crystal	system	functional	remark	Marcus barrier for conduction-band electron capture by the -1 charge state [eV]	Eb,p (classical, CC diagram, q = -2 before capture) [eV]	ΔEb for h⁺ capture (Marcus), initial charge state -2 [eV]
Si	Al_{Si}–B_{Si}, N↑ − N↓ equivalent to 1 μB at q = -1 and 0 μB at q = -2	DD-r2SCAN	the pair isn't bound at some charges; from an extrapolated curve; such barriers missed their lab check, and real ones can be far lower	0.59	0.49	0.23